DFT results

Calculations on the gas-phase dissociative ionization e⁻ + GaMePh → GaMe + Ph⁺ + 2 e⁻ with B2GP-PLYP-D3(BJ)//ωB97X-D3(BJ) (remark: not checked against measurements) yield a thermodynamic threshold energy at 0 K of 10.13 eV.
Calculations on the capture of a free electron by vapor-phase Si(CF₃)Cl with dissociation to SiCl⁻ + CF₃ with PBE0-D3(BJ)//ωB97X-D3(BJ) (remark: not checked against measurements) yield a thermodynamic threshold energy at 0 K of 1.44 eV.
With rev-vdW-DF2, we obtain for Sb on P's site in free-standing monolayer phosphorene a stable charge state at midgap Fermi level of 0.00 e.
With HSE06 ΔSCF, we obtain for a Si atom (bonded to 2 O at 1.63 to 1.64 Å and 2 Si at 2.34 to 2.37 Å; 0.5 Å into the Si from the Si/SiO2 interface at the channel's lower face) in a stack of HfO2/SiO2 on Si(001) (model 2) (remark: atoms' shifts narrowly missed their lab check; one small model of the interface; the frozen core made Si's shifts 12% too large in test molecules) an EB − ⟨EB⟩ for Si 2p (average taken inside the Si layer) of 1.71 eV.
Calculations on the gas-phase reaction SiI4 + H2S → SiI3(SH) + HI with r2SCAN-D4//PBE0-D3(BJ) (remark: not checked against measurements) yield an enthalpy change of the reaction at 298 K of 15.6 kJ mol⁻¹.
With scalar-relativistic r2SCAN, we obtain for an isolated system of one neutral oxygen atom and one neutral magnesium atom (lowest-lying electronic state obtained) an energy gap between the two lowest electronic configurations found at 0.07 Å of 0.33 eV, an energy gap between the two lowest electronic configurations found at 0.1 Å of 0.68 eV, an energy gap between the two lowest electronic configurations found at 0.125 Å of 0.47 eV, an energy gap between the two lowest electronic configurations found at 1 Å of 0.82 eV, an energy gap between the two lowest electronic configurations found at 1.1 Å of 0.57 eV and an energy gap between the two lowest electronic configurations found at 1.2 Å of 0.67 eV.
Calculations on crystalline InGaZnO₄ (R3m) at a substitutional Zr doping level of 1.4×10²¹/cm³ (Ga-site fraction 11.1%) (ordered uncharged dopants in a crystal with separate gallium and zinc layers, r2SCAN-optimized lattice of the undoped material, spin-orbit effects ignored) with r²SCAN (remark: not checked against measurements) yield a Fermi velocity relative to that of the undoped band, corrected for supercell zone folding of 0.99, a spectral weight of the unfolded band at the Fermi surface of 96 %, a fraction of the band's weight on zirconium at the Fermi surface of 1.0 % and a wavefunction weight of the undoped band on the replaced atom at kF of 1.8 %.
With r²SCAN, we obtain for the Rh2Si-terminated MnP-type RhSi(101) / 4 atomic planes of hcp Ru(0001) / Rh2Si-terminated MnP-type RhSi(101) junction (listed from the bottom up, matched at 3:12:3 surface cells, strained by up to 2.8%, close-packed rows parallel, the two leads twinned) (remark: an idealized interface) an interlayer spacing (between the lower RhSi and the Ru) of 2.43 Å, a d_min(Si–Ru) between the lower RhSi and the Ru layer of 2.30 angstrom and a d_min(Rh–Ru) between the lower RhSi and the Ru layer of 2.63 angstrom.
Calculations on SiH3(NMe2) adsorbed on aminated monoclinic HfO2(001), with 3.8 bridging NH2 and 3.8 bridging OH per nm² (molecular adsorption, coverage 0.95 nm⁻²) with RPBE-D3//r2SCAN+rVV10 (remark: not checked against measurements; the surface is metastable, as it has a lower form) yield an energy of adsorption, negative when adsorption is favorable of -0.54 eV.
Calculations on bis(ethylcyclopentadienyl)ruthenium adsorbed on a full inhibitor layer of (diethylamino)trimethylsilane (bound by SiMe3(NEt2) + H* → SiC3H9* + C4H11N; 0.7 per nm²) on methylated amorphous SiO₂ with 2.8 × 10¹⁴ Si-CH₃/cm² and 1.4 × 10¹⁴ OH/cm² (SiOCH model) (surface cell area 1.45 nm², p = 10 Pa) with transition-state theory on optB88-vdW//r2SCAN+rVV10 (remark: not checked against measurements; one patch of a glass that a learned potential made; the slab may have a lower form; with estimated vibrations) yield a log10 of the equilibrium fractional coverage by the intact molecule at 250 °C, ignoring reactions of -4.8.
Calculations on (1-ethyl-1,4-cyclohexadiene)(ethylbenzene)ruthenium adsorbed on a full inhibitor layer of acetylacetone (enol) (bound by Hacac → C5H7O2* + ½ H2; 2.5 per nm²), less one molecule per cell, on Ru (0001), bare (1.57 nm² supercell) with transition-state theory on optB88-vdW//r2SCAN+rVV10 (remark: not checked against measurements; with estimated vibrations) yield an Arrhenius activation energy Ea,des for desorption of the intact molecule, T = 250 °C of 1.24 eV, a log10 of the first-order rate constant for molecular desorption in s⁻¹ at 150 °C of 4.3, a log10 of the first-order rate constant for molecular desorption in s⁻¹ at 250 °C of 7.2 and a log10 of the first-order rate constant for molecular desorption in s⁻¹ at 350 °C of 9.1.
With PBE0-D3(BJ)//ωB97X-D3(BJ), we obtain for the gas-phase ion-pair formation e⁻ + GaH(OtBu) → Ga(OtBu)⁺ + H⁻ + e⁻ (remark: not checked against measurements) a thermodynamic threshold energy at 0 K of 9.03 eV.
With r2SCAN+rVV10, we obtain for one Ru atom on free-standing monolayer graphene with a single-hexagon pore of six missing atoms (remark: this method missed its lab check) an E_bind at the most favourable binding site, free-atom reference, positive when bound of 7.40 eV, an energy relative to bulk Ru at its deepest site of -0.73 eV and an energy at the global minimum site vs. adatom on the pristine sheet of -5.96 eV.
Calculations on the reaction [C4H9S]* + Ru(chd)(CO)3 → [C4H9S]Ru(chd)(CO)2* + CO (Ru(chd)(CO)3 = tricarbonyl(1,3-cyclohexadiene)ruthenium) at a full inhibitor layer of butanethiol (bound by BuSH → C4H9S* + ½ H2; 5.6 per nm²), less one molecule per cell, on clean TiN(100) (1.78 nm² supercell) with rev-vdW-DF2//r2SCAN+rVV10 (remark: not checked against measurements; a higher saddle may lie on the way; an unconfirmed saddle; the reference layer relaxed to a lower form) yield an apparent barrier (transition state vs. separated reactants) of 2.48 eV and a surface reaction barrier starting from the adsorbed state of 2.92 eV.
Calculations on gaseous Ga(O2CH)3 (name: tris(formato)gallium) with r2SCAN-D4//ωB97X-D3(BJ) (remark: not checked against measurements) yield a vertical IP of 10.54 eV, an adiabatic ionization potential with rearrangement of the cation of 10.08 eV, an AEA (anion rearranges) of 1.04 eV and an E(neutral) − E(anion) at the rearranged anion geometry of 3.46 eV.
With HSE06, we obtain for Cl_ad on free-standing puckered single-layer GeS (remark: not checked against measurements) a neutral-state formation energy with gaseous Cl₂ as the reference phase of -0.53 eV.
Calculations on L10 NbIr with LAK (remark: not checked against measurements; the lattice has imaginary phonons at 295 K in one or more functionals) yield a total Fermi surface area, summed over both spins of 51.2 Å⁻², a vF (Fermi-surface average) of 7.50 ×10⁵ m/s and a N(EF) of 0.744 states/(eV atom).
Calculations on the gas-phase allyl/hydride exchange Ni(C3H5)Cp + AlH₃ → Ni(H)Cp + AlH₂(CH₂CHCH₂) with transition-state theory with Eckart tunneling on PW6B95-D3(BJ)//ωB97X-D3(BJ) (remark: not checked against measurements; in ωB97M-V at 300 °C it's limited by the products' separation, so only an upper bound; part of the path wasn't followed, so the barrier may be higher; needs a change of spin, so may be far slower; overstated, as the saddle lies below the reactants) yield a log10(k∞/cm³ molecule⁻¹ s⁻¹) at 100 °C on the triplet surface of -15.8, a log10(k∞/cm³ molecule⁻¹ s⁻¹) at 200 °C on the triplet surface of -13.8, a log10(k∞/cm³ molecule⁻¹ s⁻¹) at 300 °C on the triplet surface of -12.4 and a log10(k∞/cm³ molecule⁻¹ s⁻¹) at 400 °C on the triplet surface of -11.4.
With transition-state theory with Eckart tunneling on PW6B95-D3(BJ)//ωB97X-D3(BJ), we obtain for the gas-phase protolysis Ti(N(CH3)2)4 + N2H4 → Ti(N(CH3)2)3(NH2NH) + HN(CH3)2 (remark: the same calculation in ωB97M-V missed its lab check on rates) a log10 of the high-pressure-limit rate constant (cm³ molecule⁻¹ s⁻¹) at 100 °C of -20.9, a log10 of the high-pressure-limit rate constant (cm³ molecule⁻¹ s⁻¹) at 200 °C of -19.9, a log10 of the high-pressure-limit rate constant (cm³ molecule⁻¹ s⁻¹) at 300 °C of -19.1 and a log10 of the high-pressure-limit rate constant (cm³ molecule⁻¹ s⁻¹) at 400 °C of -18.5.
With r2SCAN+rVV10//PBE0-D3(BJ), we obtain for the gas-phase reaction HMe-amd → CH3NC(CH3)NH + CH3 (HMe-amd: N,N'-dimethylacetamidine) (remark: not checked against measurements) a molar reaction enthalpy at 298 K of 298.9 kJ mol⁻¹.
Calculations on O vacancy with 2 added H atoms near the amorphous HfO₂/amorphous In₃GaZn₂O₈ interface (0.1 Å deep in a-HfO₂, measured from interface 1) with r²SCAN (remark: one site in one model; the passivant doesn't stay bonded at the defect; this method missed its lab check) yield a r(O-H) at charge +4 of 0.973 angstrom, an O-H stretch harmonic vibrational frequency in the +4 charge state of 3608 1/cm, an O-H stretch wavenumber with anharmonic correction, charge +4 of 3417 1/cm, a harmonic O-D stretch wavenumber at charge state +4 of 2627 1/cm and an anharmonic O-D stretch wavenumber at charge state +4 of 2525 1/cm.
Calculations on Mg-substituted m-phase Hf₀.₅Zr₀.₅O₂ (P21/c) with a Mg cation fraction of 6.25% and a compensating O-vacancy fraction of 3.12% (epitaxially strained to the (001) plane of the polar phase at -2% biaxial strain, in its own lowest-energy orientation, single Hf₁₅Zr₁₅Mg₂O₆₂ SQS) with LDA (remark: not checked against measurements) yield a mean strain-clamped static permittivity, electronic plus ionic of 17.2, an ε⊥ at constant strain (long axis ∥ film normal, twofold axis in the film plane) of 15.3, a mean electronic dielectric constant of 5.01, a smallest principal component of the clamped static dielectric tensor of 15.3, an intermediate principal value of the clamped static dielectric tensor of 17.8 and a greatest principal value of the static relative permittivity tensor at zero strain change of 18.4.
With HSE06-D3(BJ)//r2SCAN+rVV10, we obtain for the etch step (*N)SnF3 + HCl(g) → *NH + SnClF3(g) (HCl breaking the last Sn-N back bond; once the site has reacted with 2 HF; Sn in place of the reacting Si atom; the site also has a dative bond to *NH; the site also has a dative bond to *NH2) on β-Si3N4(0001) with 6.0 NH2 and 6.0 NH per nm² (1.50 nm² cell) (remark: r2SCAN+rVV10 missed its lab check on barriers; a higher saddle may lie on the way; the saddle covers only a later part of the step; the saddle covers only part of the step) a reverse barrier from the adsorbed products of 1.53 eV.
With LDA, we obtain for t-phase Hf₀.₅Zr₀.₅O₂ (P42/nmc) doped with 6.25% Nb (cation-site basis) and 3.12% N (anion-site basis) (zero pressure, one Hf₁₅Zr₁₅Nb₂O₆₂N₂ SQS) (remark: not checked against measurements) a shortest lattice parameter of the pseudocubic cell of 5.014 angstrom, a second-longest pseudocubic lattice parameter of 5.017 angstrom and a longest pseudocubic lattice constant of 5.110 angstrom.
With HSE06 ΔSCF on r2SCAN+rVV10 geometries, we obtain for an F atom (bonded to Si; F-Si 1.69 Å; one of 3 alike) of intact adsorbed SiF4 on Al₂O₃ (amorphous, 7.2 surface OH per nm²) (adsorption density 0.90 nm⁻²) (remark: not checked against measurements; one small patch, and a learned potential made the glass; the surface is metastable, as it has a lower form; a bond of the surface opens) an EB(F 1s) − EB(F 1s, F bonded to Si in SiF₄ gas) of -3.49 eV.
With rev-vdW-DF2, we obtain for an ordered monolayer of the phosphonic acid C12H27O3P (R-PO(OH)2 → RPO3* + H2, R = dodecyl) on bare (110)-oriented molybdenum surface (coverage 3.58 molecules nm⁻², 1 per surface cell) (remark: this kind of calculation missed its lab check; such changes were mostly too negative) a change in work function after coating (Δφ) of -1.87 eV.
Calculations on an O atom (bonded to 3 In and 1 Ga; 3.12 Å from the defect) at interstitial H (charge +1; as a hydroxyl; nearest metals In at 2.6 Å, In at 2.6 Å, In at 2.8 Å, In at 2.9 Å and In at 3.1 Å) in amorphous In-Ga-Zn oxide (In:Ga:Zn = 3:1:1) with r²SCAN (remark: such values missed their lab check; a learned potential made the glass) yield a nuclear quadrupole coupling constant C_Q of ¹⁷O of -3.11 MHz and an asymmetry ηQ of the quadrupole coupling tensor of 0.56.
Calculations on an isolated system of one neutral argon atom and one neutral lutetium atom (lowest electronic state found, classical scattering, repulsive part of the potential, Lu projectile on a stationary Ar target, lab-frame energy) with scalar-relativistic r2SCAN (remark: not checked against measurements) yield a nuclear stopping cross section per target atom at a projectile energy of 538 eV of 699 eV Å², a nuclear stopping cross section per target atom at a projectile energy of 1614 eV of 1260 eV Å², a nuclear stopping cross section per target atom at a projectile energy of 5380 eV of 2210 eV Å² and a nuclear stopping cross section per target atom at a projectile energy of 16140 eV of 3450 eV Å².
Calculations on the gas-phase reaction W2O2Cl8 → 2 WOCl4 with PBE0-D3(BJ) (remark: not checked against measurements) yield an enthalpy of dissociation at 298 K of 39.1 kJ mol⁻¹ and a reaction entropy ΔS at T = 298 K and p = 1 bar of 179 J/(mol K).
Calculations on a pseudomorphic V overlayer on Nb(110) with r2SCAN+rVV10 yield an epitaxial strain vs. relaxed bcc (110) of the film material (tension > 0) of 10.7 %.
With RPBE//rev-vdW-DF2, we obtain for the reaction SiH3OCH(CH2N(CH3)2)(CH3)* → SiH2OCH(CH2N(CH3)2)(CH3)* + H* on Ni/Si-terminated NiSi(010) (axes b < a < c) (remark: it probably has a faster way to split) a TS energy vs. gas-phase reactant of 0.36 eV.
Calculations on an S atom (bonded to 3 Mo at 2.39 Å; 1.5 Å into the monolayer MoS2 from the interface) in a stack of h-BN on monolayer MoS2 with HSE06 on HSE06+D3(BJ) geometries (remark: one small model of the interface) yield an IAO partial charge on S in the ground state of -0.19 e.